{"compound": "CoCp2 adsorbed on bare NiSi(010), in the setting Pnma, whose b is the shortest axis", "system": "non-dissociative adsorption, θ = 0.89 nm⁻²", "method": "rev-vdW-DF2", "remark": "may include a relaxation of the slab itself; partly dissociated, with a bond stretched by over 18%; the thin slab distorts; the surface is metastable, as it has a lower form; a bond of the surface opens", "shortest bond from adsorbate Co to surface Si [Å]": 2.29}
{"compound": "Co(CO)3 adsorbed on Si-terminated CoSi2(111) precovered with 5.4 N per nm²", "system": "1.12 nm² cell", "method": "rev-vdW-DF2", "remark": "the surface itself rearranges; the layer has a lower arrangement that the search missed; may include a further rebuilding of the surface; the layer is metastable", "shortest bond from adsorbate Co to surface Si [Å]": 2.42, "shortest bond from adsorbate Co to surface Co [Å]": 2.63, "longest Co-C bond length within the adsorbate [Å]": 1.79, "C-O bond length within the adsorbate [Å]": 1.15}